{"formula": "AgCd2GaSe4", "sg": "I-4", "xc": "PBEsol", "remark": "doubtful: the gap is so narrow that the bands may be inverted", "mean electron mass [electron masses]": 0.03}
{"formula": "monoclinic Ga₂BNP₂", "sg": "Cm, No. 8", "xc": "LDA", "remark": "doubtful: the gap is so narrow that the bands may be inverted", "mean electron mass [electron masses]": 0.35}
{"formula": "lithium niobate-type magnesium titanate", "xc": "HSE06", "mean electron mass [electron masses]": 1.71}
{"formula": "monoclinic SbScSeSTe", "sg": "Cm, No. 8", "xc": "rVV10", "mean electron mass [electron masses]": 0.91}
{"formula": "triclinic In₄S₂TeSe₃", "sg": "P1, No. 1", "xc": "r²SCAN", "mean electron mass [electron masses]": 0.17}
{"formula": "orthorhombic In₂GaBSbP₃", "sg": "Pmm2, No. 25", "xc": "PBEsol", "remark": "doubtful: the gap is so narrow that the bands may be inverted", "mean electron mass [electron masses]": 0.08}
{"formula": "trigonal SrPbF₆ (strontium hexafluoroplumbate)", "sg": "P312, No. 149", "xc": "MS0", "mean electron mass [electron masses]": 1.09}
{"formula": "hexagonal Cs₂CdZnP₂", "sg": "P6̄m2, No. 187", "xc": "r²SCAN", "mean electron mass [electron masses]": 0.11}
{"formula": "trigonal ScInAlN₃", "sg": "P3̄m1, No. 164", "xc": "LDA", "mean electron mass [electron masses]": 0.39}
{"formula": "trigonal Cs₂ZrBr₆ (cesium zirconium bromide)", "sg": "P3̄m1, No. 164", "xc": "WC", "remark": "doubtful", "mean electron mass [electron masses]": 1.94}
{"formula": "orthorhombic Cu₂CdSiS₂Te₂", "sg": "Fmm2, No. 42", "xc": "PBEsol", "mean electron mass [electron masses]": 0.14}
{"formula": "rhombohedral Ba₃Ta₂O₈", "sg": "R3̄m, No. 166", "xc": "r2SCAN+D3(BJ)-ATM", "mean electron mass [electron masses]": 0.44}
{"formula": "Mg4Zn2Te3S3", "sg": "P1", "xc": "r2SCAN+D3(BJ)-ATM", "mean electron mass [electron masses]": 0.22}
{"formula": "rhombohedral SnZnS₂", "sg": "R3m, No. 160", "xc": "LDA", "mean electron mass [electron masses]": 0.40}
{"formula": "BaGa2Se2Te2", "sg": "Cccm", "xc": "HISS", "mean electron mass [electron masses]": 0.34}
{"formula": "K2Sb2SSe3", "sg": "P1", "xc": "GAM", "mean electron mass [electron masses]": 0.48}
{"formula": "Mg2Hg2Te3Se", "sg": "Fmm2", "xc": "mBJ", "mean electron mass [electron masses]": 0.15}
{"formula": "monoclinic TlZrS₂Cl", "sg": "P2₁/m, No. 11", "xc": "r²SCAN", "remark": "doubtful", "mean electron mass [electron masses]": 0.98}
{"formula": "tetragonal Na₂BaSnO₄", "sg": "I4̄2m, No. 121", "xc": "LDA", "mean electron mass [electron masses]": 0.37}
{"formula": "rhombohedral CuCNTe", "sg": "R3m, No. 160", "xc": "WC", "mean electron mass [electron masses]": 0.86}
{"formula": "AgCuF6", "sg": "R-3", "xc": "r2SCAN+D4", "remark": "doubtful", "mean electron mass [electron masses]": 2.02}
{"formula": "rhombohedral Na₂HfSO₆", "sg": "R3̄, No. 148", "xc": "r²SCAN", "mean electron mass [electron masses]": 0.53}
{"formula": "CsAg2I3", "sg": "Immm", "xc": "PBEsol", "remark": "doubtful", "mean electron mass [electron masses]": 0.23}
{"formula": "LuGa4N5", "sg": "I4/m", "xc": "r²SCAN", "mean electron mass [electron masses]": 0.27}